Calculated properties

Within HSE12s, ZrSc3Co8Al4 (space group Pm-3m) is found to have a calculated Eg of 0.0 eV.

monoclinic Ga2 S1 Se1 Te1(0 1 0) surface (space group Cm) (5.8 Å thick layer) was studied in HISS, where its calculated Eg equals 2.9 eV.

orthorhombic Al5 Hf1 Rh6(0 1 0) surface (space group Cmmm) (6.3 Å thick layer) was studied in SOGGA, where its calculated Eg equals 0.0 eV.

Within PBEsol, monoclinic Au8 Cu1 Ge2(0 1 0) surface (space group C2/m) (10.6 Å thick layer) is found to have a calculated Eg of 0.0 eV.